{"compound": "monoclinic ZrO2", "space_group": "P21/c", "system": "Mg on Zr's site next to a vacancy of O, charge -2, on the O site with 4 Zr at 2.15 to 2.27 Å, atom: Zr with 6 O at 2.09 to 2.22 Å, 2.1 Å from the defect", "method": "r2SCAN ΔSCF", "remark": "such values missed their lab check, which had only other elements", "Zr 3d core-level shift (CLS) referenced to the ideal bulk crystal [eV]": -1.43, "initial-state component of the zirconium 3d XPS chemical shift, referenced to the defect-free host [eV]": -0.85, "core-hole screening component of the zirconium 3d XPS chemical shift vs. the defect-free crystal [eV]": -0.58}
{"compound": "monoclinic HfO2", "space_group": "P21/c", "system": "Mg on Hf's site next to Zr on Hf's site, charge 0, atom: Zr with 7 O at 2.04 to 2.27 Å, part of the defect", "method": "HSE06 ΔSCF on r2SCAN geometries", "remark": "such values missed their lab check, which had only other elements", "Zr 3d binding energy minus that of zirconium substituting for hafnium in charge state 0 [eV]": 0.07}
{"compound": "ZrSiO4", "space_group": "I41/amd", "system": "vacancy of O next to interstitial H, charge -1, atom: Zr with 1 H at 1.93 Å and 7 O at 2.17 to 2.53 Å, 1.8 Å from the defect", "method": "r2SCAN ΔSCF", "remark": "such values missed their lab check, which had only other elements", "Zr 3d core-level shift (CLS) referenced to the ideal bulk crystal [eV]": -1.51, "initial-state component of the zirconium 3d XPS chemical shift, referenced to the defect-free host [eV]": -0.83, "core-hole screening component of the zirconium 3d XPS chemical shift vs. the defect-free crystal [eV]": -0.68}